Computed values

Crystal; System; Functional; Remark; Result
Pt(cod)* + O* ⟶ Pt* + cyclo[CH(O)CH2CH2CHCHCH2CH2CH]* over platinum(111); cod: 1,5-cyclooctadiene; harmonic transition-state theory on RPBE//rev-vdW-DF2; "the saddle is only one stage's, and another may be higher; DFT didn't follow the whole path"; "common logarithm of the rate constant of the forward reaction in s⁻¹ per site, at 200 °C and unit coverages -23.2; common logarithm of the rate constant of the forward reaction in s⁻¹ per site, at 300 °C and unit coverages -17.1; common logarithm of the rate constant of the forward reaction in s⁻¹ per site, at 400 °C and unit coverages -12.9; log10 of the reverse reaction rate per site in s⁻¹ at unit coverages and 300 °C 2.4"
reaction Si2H6* → SiH3SiH2* + H* on Si-terminated tetragonal MoSi2(112) precovered with 3.6 (Cp) per nm²; 1.65 nm² cell; harmonic transition-state theory on optB88-vdW//rev-vdW-DF2; "the same calculation in rev-vdW-DF2 missed its lab check on clean surfaces' barriers; the layer rearranges into a higher form than its reference, and a lower one may exist; the search may have missed a lower arrangement of the layer"; "log10 k_f(200 °C) in s⁻¹ -0.5; log10 k_f(300 °C) in s⁻¹ 1.5; log10 k_f(400 °C) in s⁻¹ 2.9; log10 of the reverse reaction rate per site in s⁻¹ at unit coverages and 300 °C 4.5; decadic logarithm of the reactive sticking coefficient at 300 °C in the absence of blocking by the layer -10.2"
the reaction Ni(dmap)2* → Ni(CH3N(CH3)CHCH(CH3)O)(dmap)* + H* on Ni/Si-terminated NiSi(111) precovered with 5.2 Cl per nm²; 1.54 nm² cell, dmap: 1-dimethylamino-2-propoxide; harmonic transition-state theory on RPBE//rev-vdW-DF2; "the layer rearranges into a higher form than its reference, and a lower one may exist; the search may have missed a lower arrangement of the layer; may be too fast, as any rise to the separated fragments isn't counted; the reactant is unbound in this method, so this means little"; "log10 k_f(200 °C) in s⁻¹ -0.3; log10 k_f(300 °C) in s⁻¹ 2.0; log10 k_f(400 °C) in s⁻¹ 3.7"
the reaction CHOH* → HCO* + H* on N-terminated ε-TaN(10-11); -; harmonic transition-state theory on rev-vdW-DF2; this method missed its lab check on barriers; "log10 k_f(200 °C) in s⁻¹ 8.8; log10 k_f(300 °C) in s⁻¹ 9.5; log10 k_f(400 °C) in s⁻¹ 9.9; log10 of the reverse reaction rate per site in s⁻¹ at unit coverages and 300 °C -8.2"
the reaction Ti(C6H6)2* → Ti(C6H6)* + C6H6* on Si-terminated C54-TiSi2(111) precovered with 5.5 I per nm²; 1.82 nm² cell; harmonic transition-state theory on optB88-vdW//rev-vdW-DF2; "the same calculation in rev-vdW-DF2 missed its lab check on clean surfaces' barriers; DFT didn't follow the whole path; may be too fast, as any rise to the separated fragments isn't counted"; "log10 k_f(200 °C) in s⁻¹ 10.0; log10 k_f(300 °C) in s⁻¹ 10.5; log10 k_f(400 °C) in s⁻¹ 10.9; decadic logarithm of the reactive sticking coefficient at 300 °C in the absence of blocking by the layer 0.0"
reaction Ru(CH2CHCHCH2)(PhEt)* → Ru(CH2CHCCH2)(PhEt)* + H* on Ru(10-15) precovered with 5.9 NH per nm²; 1.69 nm² cell, PhEt: ethylbenzene; harmonic transition-state theory on rev-vdW-DF2; "this method missed its lab check on clean surfaces' barriers; the layer rearranges into a higher form than its reference, and a lower one may exist; the search may have missed a lower arrangement of the layer; may be too fast, as any rise to the separated fragments isn't counted"; "log10 k_f(200 °C) in s⁻¹ -2.4; log10 k_f(300 °C) in s⁻¹ 0.4; log10 k_f(400 °C) in s⁻¹ 2.4; decadic logarithm of the reactive sticking coefficient at 300 °C in the absence of blocking by the layer 0.0"
cleavage of adsorbed SiN(C(CH3)(NCH3))(CH3) into surface-bound N,N'-dimethylacetamidinate and Si* on the (0001) face of cobalt; Me-amd: N,N'-dimethylacetamidinate; harmonic transition-state theory on RPBE//rev-vdW-DF2; -; "log10 k_f(200 °C) in s⁻¹ 4.4; log10 k_f(300 °C) in s⁻¹ 5.8; log10 k_f(400 °C) in s⁻¹ 6.8; log10 of the reverse reaction rate per site in s⁻¹ at unit coverages and 300 °C 11.0"
surface reaction BHCl2_ads → BHCl_ads + Cl_ads on single-crystal Rh(100); -; harmonic transition-state theory on r2SCAN+rVV10//rev-vdW-DF2; "the same calculation in rev-vdW-DF2 missed its lab check on barriers; further bonds break past the saddle"; "log10 k_f(200 °C) in s⁻¹ 12.7; log10 k_f(300 °C) in s⁻¹ 12.7; log10 k_f(400 °C) in s⁻¹ 12.7; log10 of the reverse reaction rate per site in s⁻¹ at unit coverages and 300 °C 6.8; log10 of the reactive sticking coefficient at 300 °C 0.0"
SiH2I2* → SiH2I* + I* step on TaSi2(10-12) with Si termination and 6.5 I per nm² preadsorbed; 1.53 nm² cell; harmonic transition-state theory on optB88-vdW//rev-vdW-DF2; "the same calculation in rev-vdW-DF2 missed its lab check on clean surfaces' barriers; the surface itself rearranges; an adsorbed state may be short-lived; it may split as it lands; the barrier may be far too high, as the path may not begin at the reactant's lowest pose; the layer rearranges into a higher form than its reference, and a lower one may exist; the search may have missed a lower arrangement of the layer"; "log10 k_f(200 °C) in s⁻¹ -13.5; log10 k_f(300 °C) in s⁻¹ -9.1; log10 k_f(400 °C) in s⁻¹ -6.0"
the reaction Al(C2H5)F2* → AlF2* + C2H5* on Al/Ru-terminated RuAl(110); -; harmonic transition-state theory on RPBE//rev-vdW-DF2; -; "log10 k_f(200 °C) in s⁻¹ 12.9; log10 k_f(300 °C) in s⁻¹ 12.9; log10 k_f(400 °C) in s⁻¹ 12.9; log10 of the reverse reaction rate per site in s⁻¹ at unit coverages and 300 °C 11.1; log10 of the reactive sticking coefficient at 300 °C -0.2"
reaction (Cp)* → cyclo[CCHCHCHCH]* + H* on Si-terminated MnP-type RhSi(011) (axes b < a < c) precovered with 12.6 Si per nm²; 1.58 nm² cell; harmonic transition-state theory on r2SCAN+rVV10//rev-vdW-DF2; "the same calculation in rev-vdW-DF2 missed its lab check on clean surfaces' barriers; the surface itself rearranges; the barrier may be too high, as the path starts above the reactants' lowest state; the search may have missed a lower arrangement of the layer"; "log10 k_f(200 °C) in s⁻¹ 0.6; log10 k_f(300 °C) in s⁻¹ 2.9; log10 k_f(400 °C) in s⁻¹ 4.6; log10 of the reverse reaction rate per site in s⁻¹ at unit coverages and 300 °C 0.4"
RuCl4(ads) → RuCl3(ads) + Cl(ads) over Cl-precovered (6.2 per nm²) Ru/Si-terminated RuSi(110) of the CsCl type; 0.97 nm² cell; harmonic transition-state theory on optB88-vdW//rev-vdW-DF2; "the same calculation in rev-vdW-DF2 missed its lab check on clean surfaces' barriers; the surface itself rearranges; the layer rearranges into a higher form than its reference, and a lower one may exist; an adsorbed state may be short-lived; the saddle has no imaginary mode on a rigid slab; the search may have missed a lower arrangement of the layer; may be too fast, as any rise to the separated fragments isn't counted"; "log10 k_f(200 °C) in s⁻¹ 12.0; log10 k_f(300 °C) in s⁻¹ 12.2; log10 k_f(400 °C) in s⁻¹ 12.3"
the reaction Ir(MeCp)(cod)* + O* → Ir(cyclo[CH2CH2CHCHCH2CHCHCH])(MeCp)* + OH* on Ir(100); cod: 1,5-cyclooctadiene; harmonic transition-state theory on RPBE//rev-vdW-DF2; -; "common logarithm of the rate constant of the forward reaction in s⁻¹ per site, at 200 °C and unit coverages 1.2; common logarithm of the rate constant of the forward reaction in s⁻¹ per site, at 300 °C and unit coverages 3.3; common logarithm of the rate constant of the forward reaction in s⁻¹ per site, at 400 °C and unit coverages 4.7"
cyclo[CH(SiH)CHCHCHCH]* → cyclo[CH(Si)CHCHCHCH]* + H* on the Si-terminated HfSi(210) surface (b < c < a setting); -; harmonic transition-state theory on optB88-vdW//rev-vdW-DF2; the same calculation in rev-vdW-DF2 missed its lab check on barriers; "log10 k_f(200 °C) in s⁻¹ 6.4; log10 k_f(300 °C) in s⁻¹ 7.6; log10 k_f(400 °C) in s⁻¹ 8.5; log10 of the reverse reaction rate per site in s⁻¹ at unit coverages and 300 °C 11.1"
reaction Al(CH3)2Cl* → Al(CH3)2* + Cl* on Al-terminated γ-TiAl(110) precovered with 4.4 N(CH3)2 per nm²; 1.37 nm² cell; harmonic transition-state theory on rev-vdW-DF2; "this method missed its lab check on clean surfaces' barriers; the saddle has no imaginary mode on a rigid slab; the layer rearranges into a higher form than its reference, and a lower one may exist; may be too fast, as any rise to the separated fragments isn't counted"; "log10 k_f(200 °C) in s⁻¹ 0.5; log10 k_f(300 °C) in s⁻¹ 2.1; log10 k_f(400 °C) in s⁻¹ 3.2; decadic logarithm of the reactive sticking coefficient at 300 °C in the absence of blocking by the layer -10.8"
reaction MoH2Cp2* → MoH2(cyclo[CCHCHCHCH])(Cp)* + H* on Mo(110); -; harmonic transition-state theory on optB88-vdW//rev-vdW-DF2; "the same calculation in rev-vdW-DF2 missed its lab check on barriers; an adsorbate's ring lies on the surface, and has nearly left its metal; it probably has a faster way to split"; "log10 k_f(200 °C) in s⁻¹ 3.8; log10 k_f(300 °C) in s⁻¹ 5.4; log10 k_f(400 °C) in s⁻¹ 6.6; log10 of the reverse reaction rate per site in s⁻¹ at unit coverages and 300 °C -1.8"
the reaction W((CH3)3CN)2(N(CH3)2)2* → W((CH3)3CN)2(N(CH3)2)* + N(CH3)2* on Si-terminated tetragonal WSi2(112); -; harmonic transition-state theory on optB88-vdW//rev-vdW-DF2; "the same calculation in rev-vdW-DF2 missed its lab check on barriers; the saddle has no imaginary mode on a rigid slab; the surface itself rearranges; the barrier may be too low, as DFT didn't follow the whole path"; "log10 k_f(200 °C) in s⁻¹ 10.4; log10 k_f(300 °C) in s⁻¹ 10.9; log10 k_f(400 °C) in s⁻¹ 11.3; log10 of the reverse reaction rate per site in s⁻¹ at unit coverages and 300 °C 0.2"
dissociation step *CHCHCCC → *C2H2 + *CCC on the (110) facet of CoSi2 terminated by both Co and Si; -; harmonic transition-state theory on rev-vdW-DF2; "this method missed its lab check on barriers; a much lower path may exist"; "log10 k_f(200 °C) in s⁻¹ -7.8; log10 k_f(300 °C) in s⁻¹ -4.1; log10 k_f(400 °C) in s⁻¹ -1.5; log10 of the reverse reaction rate per site in s⁻¹ at unit coverages and 300 °C 4.8"
elementary step SiH3N(CH3)2(ads) → SiH2N(CH3)2(ads) + H(ads) on CH2CHCH2-precovered (2.9 nm⁻²) δ-Ni2Si(100) with Ni termination, indexed in the b < a < c setting; 1.05 nm² cell; harmonic transition-state theory on optB88-vdW//rev-vdW-DF2; "the same calculation in rev-vdW-DF2 missed its lab check on clean surfaces' barriers; the layer rearranges into a higher form than its reference, and a lower one may exist; it may split as it lands; may be too fast, as any rise to the separated fragments isn't counted"; "log10 k_f(200 °C) in s⁻¹ 13.0; log10 k_f(300 °C) in s⁻¹ 13.1; log10 k_f(400 °C) in s⁻¹ 13.1"
HCO* → CH* + O* on Al/Co-terminated CoAl(110) with 3.3 preadsorbed Al(CH3) per nm²; 0.91 nm² cell; harmonic transition-state theory on r2SCAN+rVV10//rev-vdW-DF2; "the same calculation in rev-vdW-DF2 missed its lab check on clean surfaces' barriers; the energy of spin polarization is rev-vdW-DF2's; the program warned about an electronic state; the slab's lower magnetic state isn't used"; "log10 k_f(200 °C) in s⁻¹ 7.4; log10 k_f(300 °C) in s⁻¹ 8.4; log10 k_f(400 °C) in s⁻¹ 9.1; log10 of the reverse reaction rate per site in s⁻¹ at unit coverages and 300 °C 0.4"
reaction Ni(CH3CH(CH2)CH3)Cl* + H* → NiCl* + CH3CH(CH3)CH3* on Al-terminated NiAl(100); -; harmonic transition-state theory on rev-vdW-DF2; this method missed its lab check on barriers; "common logarithm of the rate constant of the forward reaction in s⁻¹ per site, at 200 °C and unit coverages 2.2; common logarithm of the rate constant of the forward reaction in s⁻¹ per site, at 300 °C and unit coverages 4.2; common logarithm of the rate constant of the forward reaction in s⁻¹ per site, at 400 °C and unit coverages 5.6; log10 of the reverse reaction rate per site in s⁻¹ at unit coverages and 300 °C 7.0"
reaction ScCp2Cl* → Sc(cyclo[CCHCHCHCH])CpCl* + H* on Al/Sc-terminated Al3Sc(111) precovered with 6.9 Cl per nm²; 2.03 nm² cell; harmonic transition-state theory on r2SCAN+rVV10//rev-vdW-DF2; "the same calculation in rev-vdW-DF2 missed its lab check on clean surfaces' barriers; an adsorbed state may be short-lived; may be too fast, as any rise to the separated fragments isn't counted"; "log10 k_f(200 °C) in s⁻¹ 2.1; log10 k_f(300 °C) in s⁻¹ 3.8; log10 k_f(400 °C) in s⁻¹ 5.0"
the reaction MoF* → Mo* + F* on Si-terminated Mo3Si(110) precovered with 5.9 F per nm²; 1.35 nm² cell; harmonic transition-state theory on r2SCAN+rVV10//rev-vdW-DF2; "the same calculation in rev-vdW-DF2 missed its lab check on clean surfaces' barriers; the layer rearranges into a higher form than its reference, and a lower one may exist; the barrier may be too high, as the path starts above the reactants' lowest state; may be too fast, as any rise to the separated fragments isn't counted"; "log10 k_f(200 °C) in s⁻¹ 1.1; log10 k_f(300 °C) in s⁻¹ 3.0; log10 k_f(400 °C) in s⁻¹ 4.4"
surface step TiCl4* + SiH3* → TiCl3* + SiH3Cl* on the Si/Ti-terminated (0001) face of Ti5Si3; -; harmonic transition-state theory on optB88-vdW//rev-vdW-DF2; "the same calculation in rev-vdW-DF2 missed its lab check on barriers; the program warned about an electronic state; a much lower path may exist; only an estimate, as no saddle converged; further bonds break past the saddle"; "common logarithm of the rate constant of the forward reaction in s⁻¹ per site, at 200 °C and unit coverages -17.9; common logarithm of the rate constant of the forward reaction in s⁻¹ per site, at 300 °C and unit coverages -12.4; common logarithm of the rate constant of the forward reaction in s⁻¹ per site, at 400 °C and unit coverages -8.4; log10 of the reverse reaction rate per site in s⁻¹ at unit coverages and 300 °C -18.4"